MACE-MPA-0 (machine-learned potential) run on HfWO5 (hafnium tungsten oxide) (Pmn21) finished: volume = 15 A^3/atom